Within r2SCAN+rVV10, cubic intermetallic AuBi₂ (Fm3̄m) is found to have a shear modulus of 5.8 GPa, a Young's modulus (Y) of 16.9 GPa, a Poisson's ratio (μ) of 0.46, a crystal density of 12 g/cc, a bulk modulus of elasticity of 75.9 GPa and a universal anisotropy index A^U of 12.
tetragonal cerium gadolinium arsenide CeGdAs (I4/mmm) was studied in r²SCAN, where its enthalpy of formation equals -1.2 eV atom⁻¹.
tetragonal intermetallic Y₄Ag₃Sn (I4/mmm) was studied in r²SCAN, where its spectral width of the hyperbolic regime equals 0.00 eV and its ⟨ε2^inter⟩ (800–2500 nm) equals 25.
Within r²SCAN, tetragonal zirconium tungsten ruthenium boride Zr₂WRu₅B₂ (P4/mbm) is found to have a bulk resistivity times mean free path along the axis where the product is largest of 46.2 ×10⁻¹⁶ Ω m².
K2AlH4F (P4/mmm) was studied in r²SCAN, where its calculated Eg^dir equals 3.11 eV.
Within HSE06, Li2BeGeSe4 (I-4) is found to have a calculated Eg^dir of 3.23 eV and a calculated band gap with SOC of 2.78 eV.
half-Heusler ZrCoBi was studied in r²SCAN, where its energy separation ΔE to the next valence band equals 0.00 eV.
Sc5Ru4Ge (P4/mmm) was studied in r²SCAN, where its shear modulus equals 59.6 GPa, its Young's modulus (Y) equals 156 GPa, its Poisson's ratio (μ) equals 0.31, its crystal density equals 6.97 g/cc, its bulk modulus of elasticity equals 137 GPa and its universal anisotropy index A^U equals 0.14.
Within r²SCAN, monoclinic yttrium nickel silicide Y₃NiSi₃ (C2/m) is found to have an avg. Bader charge (Y) of 1.56 e, an avg. Bader charge (Ni) of -0.75 e and an avg. Bader charge (Si) of -1.31 e.
β-RbNdMo₂O₈ was studied in r2SCAN shifted to the HSE06 gap (remark: 4f levels left out), where its lowest photon energy with direct absorption coefficient α_dir ≥ 1 μm⁻¹ equals 5.38 eV, its calculated absorption onset energy minus bandgap equals 0.25 eV, its lowest photon energy with direct absorption coefficient α_dir ≥ 10 μm⁻¹ equals 5.56 eV, its linear absorption coefficient (direct transitions, 589 nm) equals 0.00 per μm and its ideal solar cell efficiency for a 0.5 μm thick absorber with direct absorption only equals 0.0 %.
orthorhombic intermetallic Mg₄Rh (Pbam) was studied in r²SCAN, where its real part ε1 of the complex permittivity for 633 nm light equals -8.0 and its absorptive part ε2 of the complex permittivity for 633 nm light equals 15.
monoclinic intermetallic Y₃Au₄In₇ (C2/m) was studied in r²SCAN, where its avg. Bader charge (Y) equals 1.72 e, its avg. Bader charge (Au) equals -1.43 e and its avg. Bader charge (In) equals 0.08 e.
Within r2SCAN+rVV10, Ba2MgAg3Bi4 (P-4m2) is found to have a colour parameter L* of 73, a colour parameter a* of 2, a b* value of -4 and a CIELAB chroma C* of 5.
Within r2SCAN+rVV10, orthorhombic sulphur (S) (C222₁) is found to have a hole effective mass along [100] of 0.62 mₑ, a hole effective mass along the c axis of 0.99 mₑ and an effective mass of holes in the b direction of 2.2 mₑ.
monoclinic intermetallic ScZr₂Au₆ (C2/m) was studied in r²SCAN, where its interband ε2 at 3 eV equals 12 and its interband ε2 at 5 eV equals 14.
orthorhombic rubidium lithium vanadium selenide Rb₂LiVSe₄ (Fddd) was studied in r2SCAN+rVV10, where its electron effective mass along the a axis equals 1.1 mₑ, its electron effective mass along c equals 2.3 mₑ and its electron effective mass along b equals 3.9 mₑ.
trigonal lanthanum gallium silicide LaGaSi (P3m1) was studied in r²SCAN, where its enthalpy of formation equals -0.8 eV atom⁻¹.
Within r²SCAN, orthorhombic intermetallic Sr₃Mg₂Sn₉ (Immm) is found to have a spectral width of the hyperbolic regime of 0.00 eV and a ⟨ε2^inter⟩ (800–2500 nm) of 45.
orthorhombic intermetallic Pd₆Cu₅Zn (Cmmm) was studied in r²SCAN, where its volume-normalised absorption cross-section of a small spherical particle in water over 400–700 nm equals 19 μm²/μm³ and its volume-normalised absorption cross-section of a small spherical particle in water over 700–1350 nm equals 5.2 μm²/μm³.
Within r²SCAN, hexagonal intermetallic Ti₆Sn₅ (P6₃/mmc) is found to have a plasma energy of 1.80 eV, a square root of the mean-square Fermi velocity of 1.91 ×10⁵ m/s, a figure of merit ρ0λ of 31.8 ×10⁻¹⁶ Ω m², an ωp,min of 1.77 eV, a maximum plasma energy ħω_p of 1.85 eV and a ρλ along the most favorable axis of 31.6 ×10⁻¹⁶ Ω m².
monoclinic La₄GeAsI₂ (P2/m) was studied in r2SCAN+rVV10, where its mean Bader atomic volume of lanthanum equals 25.5 Å³, its mean Bader atomic volume of germanium equals 36.4 Å³, its mean Bader atomic volume of arsenic equals 35.2 Å³ and its mean Bader atomic volume of iodine equals 43.5 Å³.
Within r²SCAN, tetragonal intermetallic PtAg₂Zn (P4/mmm) is found to have an enthalpy of formation of -0.2 eV atom⁻¹.
PbInTiI6 (P1) was studied in r2SCAN+U+rVV10, where its magnetic moment at the Ti site equals 0.96 μB.
Within r²SCAN, cubic potassium neptunium boride KNpB₁₂ (Fm3̄m) is found to have a PDOS(EF) of neptunium 6d orbitals per eV per atom of Np of 0.034, a PDOS(EF) of neptunium 5f orbitals per eV per atom of Np of 0.11 and a PDOS(EF) of boron 2p orbitals per eV per atom of B of 0.025.
Within r²SCAN, RbNaTcO4 (I-4) is found to have an average volume per atom of 24 Å3/atom.
VO2 (P21/c) was studied in r2SCAN+U, where its electron effective mass mn* (density of states) equals 4.1 mₑ, its effective density of states at the conduction band edge at 300 K equals 2.1e+20 cm^-3, its separation between the lowest conduction band and the next one of the same spin equals 0.05 eV, its energy separation to the opposite-spin conduction band minimum equals 1.05 eV, its hole eff. mass equals 2.5 mₑ and its density of states effective mass of holes equals 1.4 mₑ.
In the lab, ZrO2 (cubic, Fm-3m) shows a bulk modulus of 239 GPa (film, nanostructure, nanocrystalline, 5-10 nm grains, stabilizer-free, derived from indentation, nanoindentation). Within r²SCAN, cubic ZrO2 (Fm-3m) is found to have a linear pressure coefficient of Eg of 12.1 meV/GPa, a calculated ∂Eg/∂(ln V) of -3.12 eV, a calculated volume deformation potential of the minimum direct band gap of -3.91 eV and a bulk modulus of elasticity of 257 GPa.
rhombohedral MnIn₂GeO₆ (R3) was studied in r2SCAN+U, where its Ge 4s electron count per atom (filled states) equals 0.6, its centre of gravity of the occupied Ge 4s states with respect to the top of the valence band equals -8.41 eV, its Ge 4p electron count per atom (filled states) equals 0.9, its centre of gravity of the occupied Ge 4p states with respect to the top of the valence band equals -5.34 eV, its O 2p electron count per atom (filled states) equals 5.0 and its centre of gravity of the occupied O 2p states with respect to the top of the valence band equals -3.48 eV.
rhombohedral cobalt chromium oxide CoCrO₃ (R3̄) was studied in r2SCAN+U, where its electric field gradient Vzz at Co equals -0.22 ×10²¹ V/m², its cobalt electric field gradient (EFG) asymmetry parameter equals 0.00, its magnitude of the Co quadrupole coupling constant equals 2.19 MHz, its Co NQR frequency ν_NQR (highest line) equals 0.470 MHz, its electric field gradient Vzz at Cr equals -0.51 ×10²¹ V/m² and its chromium electric field gradient (EFG) asymmetry parameter equals 0.00.
cubic intermetallic BaBe₁₃ (Fm3̄c) was studied in r²SCAN, where its single-crystal elastic constant C11 equals 216 GPa, its single-crystal elastic constant C12 equals 25.6 GPa and its single-crystal elastic constant C44 equals 102 GPa.
Within r²SCAN, rhombohedral gadolinium scandate (GdScO₃) (R3̄c) is found to have a maximum spin moment within an atomic sphere of 6.84 μB.
Ca2RuRh3Si4 (P-4m2) was studied in r²SCAN, where its mean Bader atomic volume of calcium equals 12.8 Å³, its mean Bader atomic volume of ruthenium equals 20.2 Å³, its mean Bader atomic volume of rhodium equals 20.2 Å³ and its mean Bader atomic volume of silicon equals 15.2 Å³.